Calculated properties

With RPA@r2SCAN, we obtain for SnCd$_2$SiN$_4$ in I-4, No. 82 (remark: doubtful: it includes the strain energy of another functional's geometry) a formation energy per atom of -0.2 eV atom⁻¹.
Calculations on Cd2Zn3S3Te2 in R3m with hybrid DFT (HSE06) (remark: doubtful: it includes the strain energy of another functional's geometry) yield a formation energy per atom of -0.7 eV atom⁻¹.
Calculations on AlCs$_2$H$_5$ in P4/mmm, No. 123 with DFT (r2SCAN) yield a formation energy per atom of -0.3 eV atom⁻¹.
Calculations on Al$_4$W$_3$VNb$_4$ in P2/m, No. 10 with N12 yield a formation energy per atom of -0.1 eV atom⁻¹.
With DFT-PBEsol, we obtain for Ti4TaMo3Al2 in P4mm a formation energy per atom of -0.3 eV atom⁻¹.
Calculations on VTiGe in P-62m, No. 189 with DFT (r2SCAN) yield a formation energy per atom of -0.6 eV atom⁻¹.
Calculations on VNbIn$_2$O$_8$ in P2, No. 3 with DFT (r2SCAN) yield a formation energy per atom of -2.4 eV atom⁻¹.
Calculations on Ru$_2$B in Pnnm, No. 58 with DFT-PBEsol yield a formation energy per atom of 0.0 eV atom⁻¹.